Computed values

r²SCAN predicts that FrAcF4 (#123) has a mean Bader charge (Fr) of 0.93 e, a mean Bader charge (Ac) of 2.48 e and a mean Bader charge (F) of -0.85 e.